Computed values

Ag2 Ca1 Sr1 (P4/mmm) was studied in r2SCAN, where its cell volume per atom equals 27.2 Å³/atom.
Neutral v_S (site 7 of 7) in Mg4 S7 Se1 Zn4 (Pm) (vs. pure elements, 32 atoms/cell) was studied in MS-PBEl (remark: doubtful: it includes the strain energy of another functional's geometry), where its E_form equals 4.02 eV.
Ca_Cr in Cu3Au-type CrPt3 (substitution level 1/8) was studied in PBEsol+DMFT, where its long-time d-shell moment in the paramagnet (maximum over sites) equals 3.653 μB and its largest instantaneous d-electron local moment equals 3.865 μB.
A neutral As vacancy in HfRhAs (Pnma) (24-atom cell) was studied in r2SCAN, where its average displacement of first-nearest-neighbor atoms away from the defect site equals -0.148 Å and its maximum host-atom displacement equals 0.258 Å.
Within r2SCAN, As2 C2 Hf1 Ti3 (P3m1) is found to have a lattice parameter a of 3.280 Å and a unit cell dimension c of 11.96 Å.
Neutral Ni_Ru in Ni1 Ru1 Sc2 (Fm-3m) (vs. pure elements, 32 atoms/cell) was studied in LAK (remark: doubtful: it includes the strain energy of another functional's geometry), where its E_form equals 0.69 eV.
Within MS0, Nb_V (next to 4 Al, 1 Mn and 9 V) in Al1 Mn1 V4 (P4/mmm) (substitution level 1/16) (remark: doubtful: it includes the strain energy of another functional's geometry) is found to have a ΔE_sub of 0.27 eV.
Ba1 La2 Pt1 (11-20) (R-3m) (4.2 Å slab) was studied in r2SCAN+SOC, where its γ_surf equals 0.69 J m⁻².
Within rVV10, a sheet of HfSn3S4Se4 (Cm) (1 layer) is found to have a cleavage energy of 0.35 J m⁻².
Within r2SCAN+SOC, As1 Cs1 Zn1 (11-20) (P-6m2) (10.6 Å slab) is found to have a γ_surf of 0.33 J m⁻².
The (010) surface of TiAu9 (C2/m) (4.0 Å film) was studied in HSEsol, where its calculated Eg equals 0.00 eV.
Mg1 Mo4 O16 Zn3 (C2) was studied in PBEsol, where its energy relative to the composition-weighted average of ZnMoO4 and MgMoO4 in their P2/c forms equals -0.360 meV per atom.
As1 Ba9 Bi2 O3 (P-3m1) was studied in r2SCAN, where its cell volume per atom equals 31.4 Å³/atom.
Ba1 O8 V3 (P2_1/m) was studied in LDA, where its calculated largest Eg near the Fermi energy equals 1.703 eV and its calculated HOMO-LUMO energy gap ΔEHL equals 0.204 eV.
Within PBEsol, As1 Ni1 Sb1 (110) (Pmn2_1) (8.9 Å slab) is found to have a WF of 4.63 eV.
N_O (site 3 of 6) in Au1 Cs1 I4 O12 (C2) (doped with 4.17% nitrogen) was studied in r2SCAN, where its net spin magnetization integrated over the cell equals 1 μB and its maximum local spin moment equals 0.719 μB.
The (001) surface of Ag4Zn2Ga5 (C2/m) (6.3 Å film) was studied in PBEsol, where its γ_surf equals 0.94 J m⁻².
Neutral v_O in Cr1 Lu1 O4 (I4_1/amd) (vs. pure elements, 36 atoms/cell) was studied in PBEsol, where its E_form equals 4.32 eV.
S_Te (site 3 of 3) in Te6 Zr5 (P-3m1) (substitution level 1/18) was studied in LDA (remark: doubtful: it includes the strain energy of another functional's geometry), where its ΔE_sub equals -1.07 eV.
Within r2SCAN, Ge_P in Al2 Ga1 P1 Sb2 (Cm) (substitution level 1/6) is found to have a lattice parameter a of 13.93 Å, a b of 4.170 Å, a unit cell dimension c of 5.984 Å, a mean dopant-site bond length (CN = 4) of 2.444 Å and a ΔV/V (per-atom volumes) of 0.741 %.
Rh1 Sn1 Zn1 (F-43m) was studied in PBEsol (remark: without LO-TO splitting), where its highest Γ-point phonon frequency equals 194 1/cm.
Within WC, Ag1 Co1 Cu5 (P1) is found to have a density of states N(E) averaged over approximately EF ± 0.4 eV of 0.665 states/eV per atom and a maximum local spin moment of 1.573 μB.
Within r2SCAN+SOC, Au1 Pt3 (110) (Pmmm) (4.6 Å slab) is found to have a γ_surf of 1.50 J m⁻².
Neutral v_Ag (site 1 of 3) in Ag3 Mg1 (C2/m) (Ag-rich limit, 32-atom supercell) was studied in r2SCAN+SOC (remark: doubtful: it includes the strain energy of another functional's geometry), where its E_form equals 0.87 eV.